First-principles data

formula  space group  system  method  remark  result
clean (111) surface of platinum  -  C atom (in C5MoO5; bonded to O, and to 3 Pt of the surface) of reacted Mo(CO)6 (split into C5MoO5 (on Pt) and CO (on Pt)), surface coverage 0.94 nm⁻²  r²SCAN ΔSCF on r²SCAN+rVV10 geometries  not checked against measurements; other products may be lower  C 1s core-level shift (work function of the adsorbate-free surface added) with respect to C bound to O and Mo in gaseous molybdenum hexacarbonyl -1.85 eV; initial-state part of the C 1s shift (relative to C bonded to O and Mo in gaseous hexacarbonylmolybdenum, after adding the adsorbate-free surface's work function) 1.22 eV; final-state (screening) part of the C 1s shift (relative to C bonded to O and Mo in gaseous hexacarbonylmolybdenum, after adding the adsorbate-free surface's work function) -3.07 eV
clean (0001) surface of ruthenium  -  C atom (in C6H5S; bonded to H and 2 C, and to Ru of the surface; C-C 1.43 to 1.44 Å, C-surface Ru 2.55 Å; one of 2 alike) of reacted PhSH (split into C6H5S (on Ru) and H (on Ru)), surface coverage 0.99 nm⁻²  RPBE ΔSCF on r²SCAN+rVV10 geometries  not checked against measurements; other products may be lower  core-level C 1s binding-energy shift (relative to C bonded to H and 2 C in gaseous PhSH, a weighted mean over 3 such atoms, after adding the adsorbate-free surface's work function) -0.73 eV
clean, distorted cubic TaN(100) surface  -  C atom (bonded to N and 3 C; one of 2 alike) of intact adsorbed SiH2(NHtBu)2, surface coverage 0.65 nm⁻²  PBEsol ΔSCF on r²SCAN+rVV10 geometries  not checked against measurements; the thin slab distorts; the surface is metastable, as it has a lower form; the slab is probably too thin, so it may be 0.4 eV off; the hole is probably overscreened in this small cell  core-level C 1s binding-energy shift (relative to C bonded to N and 3 C in gaseous SiH2(NHtBu)2, after adding the adsorbate-free surface's work function) -0.49 eV
2×1-reconstructed Si(100) slab with both atoms of every dimer singly F-terminated  -  C atom (bonded to 3 H and N; one of 10 alike) of intact adsorbed Ta(NMe2)5, surface coverage 0.85 nm⁻²  HSE06 ΔSCF on r²SCAN+rVV10 geometries  not checked against measurements; at best metastable, as a reacted form is lower  ΔE<sub>b</sub> C 1s relative to C bonded to 3 H and N in PDMAT vapor 0.36 eV
bare, unpassivated (110) GaAs  -  C atom (in C2H6N; bonded to 3 H and N; one of 2 alike) of the adsorbed product of the step Ti(NMe2)4 → Ti(NMe2)3* + NMe2*, surface coverage 0.74 nm⁻²  PBEsol ΔSCF on r²SCAN+rVV10 geometries  not checked against measurements; the product may have lower forms  C 1s binding energy shift with respect to C bonded to 3 H and N in gaseous tetrakis(dimethylamido)titanium, average of 8 such atoms -0.82 eV
clean (0001) surface of titanium  -  C atom (in C5H7O; bonded to H and 2 C, and to Ti of the surface) of reacted acetylacetone (enol) (split into C5H7O (on Ti), O (on Ti) and H (on Ti)), surface coverage 0.84 nm⁻²  RPBE ΔSCF on r²SCAN+rVV10 geometries  not checked against measurements; other products may be lower  core-level C 1s binding-energy shift (relative to C bonded to H and 2 C in gaseous Hacac, after adding the adsorbate-free surface's work function) -1.81 eV
nitrided SiO2 on the polar faces of 4H-SiC  -  C atom (bonded to 2 H at 1.09 to 1.10 Å and 2 Si at 1.91 to 1.97 Å; bonded to the added H; 1.3 Å into the amorphous SiO2 from the interface at the Si face (0001) of 4H-SiC) at interstitial H (charge -1; 1.5 Å into the amorphous SiO2 from the interface at the Si face (0001) of 4H-SiC) in a stack  PBEsol ΔSCF on HSE06 geometries  atoms' shifts narrowly missed their lab check; one small model of the interface; includes a wider rearrangement of the stack; atoms move off their sites  C 1s core-level shift relative to the same atom in the defect-free structure -0.63 eV; initial-state C 1s binding energy shift relative to the same atom in the defect-free structure -1.42 eV; contribution of final-state screening to the carbon 1s XPS shift compared with the same atom without the defect 0.79 eV
cubic C  Fd-3m, #227  Rh at a substitutional site (RhC), charge -1, atom: C with 3 C at 1.43 to 1.51 Å and 1 Rh at 1.83 Å, 1.8 Å from the defect  PBEsol ΔSCF on r²SCAN geometries  such values missed their lab check; the ground state's spin is unsure; one k-point can split like atoms by about 0.3 eV  C 1s BE shift vs. pristine crystal -3.30 eV
hydroxyl-covered (0001) face of alpha-Al<sub>2</sub>O<sub>3</sub> bearing 15.3 bridged OH groups per square nanometre  -  C atom (in C3H7AlO; bonded to 3 H and C; one of 2 alike) of the adsorbed product of the step O-H* + O-AlMe(OiPr)* → (O)2Al(OiPr)* + CH4 (earlier: AlMe2(OiPr) monomer binds at O-H and loses Me as CH4), surface coverage 0.73 nm⁻²  r²SCAN ΔSCF on r²SCAN+rVV10 geometries  not checked against measurements; the product may have lower forms  C 1s binding energy shift relative to C bonded to 3 H and C in gas-phase AlMe2(OiPr) -1.67 eV; initial-state part of the C 1s shift (relative to C bonded to 3 H and C in gaseous AlMe2(OiPr)) -0.94 eV; ΔE<sub>FS</sub>, final-state contribution to the C 1s BE shift relative to C bonded to 3 H and C in gaseous DMAI -0.73 eV
HfO<sub>2</sub>(-111) (monoclinic, clean surface)  -  C atom (bonded to 3 H and Si; one of 3 alike) of intact adsorbed SiHMe3, surface coverage 0.76 nm⁻²  r²SCAN ΔSCF on r²SCAN+rVV10 geometries  not checked against measurements  core-level C 1s binding-energy shift (relative to C bonded to 3 H and Si in gaseous SiHMe3) -0.17 eV; initial-state part of the C 1s shift (relative to C bonded to 3 H and Si in gaseous SiHMe3) 0.85 eV; final-state (screening) part of the C 1s shift (relative to C bonded to 3 H and Si in gaseous SiHMe3) -1.02 eV
clean (110) surface of molybdenum  -  C atom (in C14H20HfO; bonded to 3 H and Hf, and to 2 Mo of the surface) of reacted Hf(MeCp)2Me(OMe) (rearranged), surface coverage 0.65 nm⁻²  PBEsol ΔSCF on r²SCAN+rVV10 geometries  not checked against measurements; other products may be lower  core-level C 1s binding-energy shift (relative to C bonded to 3 H and Hf in gaseous Hf(MeCp)2Me(OMe), after adding the adsorbate-free surface's work function) 0.45 eV
dimerized Ge(100) (2×1) fully covered by OH/H pairs, one per dimer, with the OH groups in line along one side of the row  -  C atom (in C8H25HfN4; bonded to 3 H and N; C-N 1.48 Å; one of 4 alike) of reacted Hf(NMe2)4 (turned into C8H26HfN4O (with H2O from the slab, on Ge and O)), surface coverage 0.78 nm⁻²  r²SCAN ΔSCF on r²SCAN+rVV10 geometries  not checked against measurements; other products may be lower  core-level C 1s binding-energy shift relative to C bonded to 3 H and N in gaseous Hf(NMe2)4, a mean over 8 such atoms -1.01 eV; ground-state (initial-state) contribution to the C 1s binding-energy shift relative to C bonded to 3 H and N in gaseous Hf(NMe2)4, averaged over 8 such atoms 0.62 eV; screening (final-state) component of the C 1s XPS shift relative to the 8-atom average for C bonded to 3 H and N in free Hf[N(CH3)2]4 molecules -1.63 eV